CaPb2SnTe4 (space group No. 10) by optPBE-vdW -> arithmetic mean of the Voigt and Reuss shear moduli 22.74 GPa, Young's modulus (Voigt–Reuss–Hill average) 56.94 GPa, ν_H 0.252, longitudinal acoustic velocity (polycrystalline average) 3.256 km s⁻¹, polycrystalline shear wave velocity 1.874 km s⁻¹